Computed values

Al3CuPt (P3m1, no. 156) by DFT (PBE) => lattice constant a 4.235 Å, lattice constant c 5.072 Å
Ni6ScC2S2 (Pm, no. 6) by DFT-LDA => density of states within about 0.4 eV of the Fermi level 0.543 states/eV per atom
Bi3SbTe6 (Cm), sheet, 3 layers by DFT-LDA (remark: doubtful) => ionization energy 5.24 eV
Li2AuNiO4 (I-4m2), (100) surface, 8.6 Å film by DFT (PBE) (remark: doubtful) => density of states within about 0.2 eV of the Fermi level 0.366 states/eV per atom
ordered MoSSe0.5Te0.5 (Cm, no. 8), 2D slab, 2 layers by PBE+D3(BJ) (remark: doubtful) => electron effective mass 1.13 electron masses
Al2NP (P3m1, no. 156), Pb substitutional on Al (Pb_Al) (3-fold site), 1 in 18 by DFT-LDA => substitution energy 2.12 eV
costibite CoSbS (Pmn21, no. 31), neutral Sb-on-Co antisite (Sb_Co), 24-atom cell, from the pure elements by SevenNet-0 (machine-learned potential) => formation energy 1.59 eV
WO2, thin film exposing the (100) face, about 10 Å thick by vdW-DF-cx => work function 5.81 eV
ordered InTe0.25Se0.625S0.125 (Pm, no. 6) by PBEsol+D3(BJ) (remark: doubtful: it includes the strain energy of another functional's geometry) => formation energy -0.41 eV per atom
Ag, (111) film, about 10 Å thick, with Sn for the outermost Ag by DFT (r2SCAN) => work function 3.93 eV
ordered ZnS0.2Se0.4Te0.4 (R3m, no. 160) by Stillinger-Weber (force field) => volume 24.6 Å³ per atom
ordered InP0.5As0.5 (I-42d, no. 122) by DFT (PBEsol) => formation energy -0.21 eV per atom
ordered HfGe0.5Si0.5O4 (C2, no. 5) by DFT (PBE) => computed band gap 4.85 eV
SnSiGeO6 (P1, no. 1) by MACE-MPA-0 (machine-learned potential) => bulk modulus 30 GPa
InNbSi2 (R3m), (11-20) surface, 6.9 Å film by DFT (PBEsol) => mean distance to the nearest neighbour 2.548 Å, distance between the film's outermost nuclei 6.277 Å, shortest distance between two atoms 2.360 Å
Al5Ag (P2/m, no. 10), (001) surface plane, 6.9 Å film by DFT-LDA => mean distance to the nearest neighbour 2.810 Å, distance between the film's outermost nuclei 4.676 Å, shortest distance between two atoms 2.805 Å
HfTiO4 (P2/c) by SevenNet-l3i5 (machine-learned potential) => volume 13.0 Å³ per atom
ordered Ga0.5Al0.5N (P3m1, no. 156), (11-20) surface plane, 4.8 Å film by PBE0@PBE => computed smallest direct gap 3.472 eV
PbMg5 (R32, no. 155), neutral Pb vacancy (V_Pb), 24-atom cell by DFT (PBEsol) (remark: doubtful) => density of states within about 0.4 eV of the Fermi level 0.449 states/eV per atom
theophrastite (H2NiO2), 2D slab, 1 layer by DFT-LDA => hole mass (harmonic mean over directions) 1.213 m_e, largest spin moment on one atom 1.581 μB
rock-salt PbTe (Fm-3m, no. 225), (001) surface plane, 9.6 Å film by DFT (PBE) => computed smallest direct gap 0.798 eV; vs measured: bulk PbTe (rocksalt, Fm-3m): smallest direct gap = 0.32 eV (300 K)
ZnCd4MgS6 (P3m1, no. 156), Ag substitutional on Cd (Ag_Cd) (site 3 of 4), 1 in 16 by MACE-MPA-0 (machine-learned potential) => substitution energy 1.44 eV
ZnPdZr2, thin film exposing the (110) face, about 10 Å thick by DFT (PBEsol) => computed band gap 0.00 eV
SnCdCu2Te2S2 (Fmm2, no. 42) by DFT (PBEsol) => volume 24.9 Å³ per atom